DFT results

Q: What does PBE give for zincblende zinc telluride?
A: The unit-cell parameter a is 6.162 Å.
Measurements on it find a = 6.103 Å (cubic).

Q: What does LDA give for selenium incorporated on the chlorine sublattice (Se<sub>Cl</sub>) in cesium chloride (CsCl) (Pm-3m) (1 out of 16)?
A: The unit-cell parameter a is 3.980 Å, the average bond length at the dopant site (8 nearest neighbors) is 3.502 Å and the relative change in volume per atom is 1.041 %.

Task: estimate the PBEsol result for hydrogen incorporated on the nitrogen sublattice (H<sub>N</sub>) (next to 4 Hf and 2 Ti) in HfTiN<sub>2</sub> (P4/mmm) ((001)-oriented, in-plane biaxial strain of +2%, 1 of 16 sites doped).
Answer: unit-cell parameter a 3.158 Å, cell length c 4.337 Å, average bond length at the dopant site (6 nearest neighbors) 2.234 Å and relative change in volume per atom -0.021 %

Q: What does PBE give for BiSb<sub>3</sub>Se<sub>3</sub>Te<sub>3</sub> (Cm)?
A: The unit-cell parameter a is 21.28 Å, the lattice parameter b is 4.229 Å, the cell length c is 7.293 Å, the ρ is 6.075 g/cm^3, the average nearest-neighbor distance ⟨d<sub>NN</sub>⟩ is 2.907 Å and the lattice parameter β (conventional cell) is 95.97 °.

Q: What does PBEsol give for β-molybdenum disilicide (P6<sub>2</sub>22)?
A: The unit-cell parameter a is 4.575 Å, the cell length c is 6.567 Å, the ρ is 6.367 g/cm^3, the average nearest-neighbor distance ⟨d<sub>NN</sub>⟩ is 2.551 Å and the minimum atomic pair distance r<sub>min</sub> is 2.546 Å.
In the lab, it shows a = 4.596, c = 6.55 Å (CrSi2 type, hexagonal, 300 K) and a density of 6.32 g/cm³ (β, CrSi2 type).

Q: What does r2SCAN give for MgCdS<sub>2</sub> (R-3m)?
A: The unit-cell parameter a is 3.772 Å, the cell length c is 18.50 Å, the ρ is 4.390 g/cm^3, the average nearest-neighbor distance ⟨d<sub>NN</sub>⟩ is 2.645 Å and the minimum atomic pair distance r<sub>min</sub> is 2.621 Å.

Q: What does PBE give for cobalt incorporated on the iron sublattice (Co<sub>Fe</sub>) in FePtNi (P3m1) (doped with 25% cobalt and biaxially strained by -1% in the (0001) plane)?
A: The unit-cell parameter a is 2.647 Å, the cell length c is 6.384 Å, the average bond length at the dopant site (12 nearest neighbors) is 2.609 Å and the relative change in volume per atom is -0.365 %.

Q: What does PBE give for chlorine incorporated on the sulfur sublattice (Cl<sub>S</sub>) in a sheet of HfSSe (1 out of 12)?
A: The unit-cell parameter a is 3.714 Å, the vertical distance between the top and bottom atoms is 3.119 Å, the average bond length at the dopant site (3 nearest neighbors) is 2.730 Å and the change in the in-plane area per atom is -0.423 %.

Task: estimate the PBE+D3(BJ) result for trigonal Se (P3221).
Answer: unit-cell parameter a 4.065 Å and cell length c 5.132 Å
In experiments on Se (P3221), a = 4.364, c = 4.959 Å (trigonal A8, 298 K).

Task: estimate the PBE result for Ge<sub>3</sub>Si<sub>3</sub>N<sub>8</sub> (Pm).
Answer: unit-cell parameter a 7.866 Å, lattice parameter b 3.014 Å and cell length c 7.895 Å

Task: estimate the r2SCAN result for aluminum incorporated on the indium sublattice (Al<sub>In</sub>) (next to 8 In, 2 Sr and 2 Zr) in SrZrIn<sub>6</sub> (P4/mmm) (8.33% Al substitution).
Answer: unit-cell parameter a 4.603 Å, cell length c 9.216 Å, average bond length at the dopant site (12 nearest neighbors) 3.226 Å and relative change in volume per atom -2.127 %

Q: What does PBE give for Ir substituting for Pt (4-fold site) in LaPt2GeSi (P4/nmm) (25% Ir)?
A: The unit-cell parameter a is 4.276 Å, the cell length c is 10.30 Å, the average bond length at the dopant site (4 nearest neighbors) is 2.563 Å and the relative change in volume per atom is -1.590 %.

Q: What does PBE+D3(BJ) give for Pt<sub>2</sub>Se<sub>3</sub>Te (P3m1)?
A: The unit-cell parameter a is 3.849 Å, the cell length c is 9.707 Å, the ρ is 10.06 g/cm^3, the average nearest-neighbor distance ⟨d<sub>NN</sub>⟩ is 2.568 Å and the average layer spacing d<sub>avg</sub> is 9.707 Å.

Q: What does PBE give for Pb<sub>2</sub>TiSnO<sub>6</sub> (R3m)?
A: The unit-cell parameter a is 5.742 Å, the cell length c is 14.20 Å, the ρ is 8.316 g/cm^3, the average nearest-neighbor distance ⟨d<sub>NN</sub>⟩ is 2.088 Å and the average distance d<sub>avg</sub> from Pb to the 3 nearest atoms is 2.523 Å.

Task: estimate the PBE result for 2H delafossite copper indium oxide.
Answer: unit-cell parameter a 3.344 Å and cell length c 11.65 Å

Task: estimate the PBE result for chromium incorporated on the vanadium sublattice (Cr<sub>V</sub>) in ScVSi<sub>2</sub>S<sub>2</sub> (P4mm) (1 out of 4).
Answer: unit-cell parameter a 3.464 Å, cell length c 7.765 Å, average bond length at the dopant site (9 nearest neighbors) 2.601 Å and relative change in volume per atom 0.390 %